DFT results

Task: estimate the DFT-r2SCAN result for an O atom (bonded to 1 Ga and 3 Zn; to 1 Ga and 2 Zn without the defect; 2.44 Å from the defect) at an O vacancy holding one H (charge +1; as H on metal; the missing O was bonded to 2 Ga and 1 Zn; nearest metals Zn at 2.0 Å, Ga at 2.5 Å, Ga at 3.3 Å, In at 3.6 Å and In at 3.7 Å) in low-density a-InGaZnO₄ model with ρ = 4.75 g·cm⁻³ (remark: such values missed their lab check; a learned potential made the glass; includes a lasting rearrangement of the glass).
Answer: ¹⁷O C_Q 3.16 MHz and η (EFG) 0.64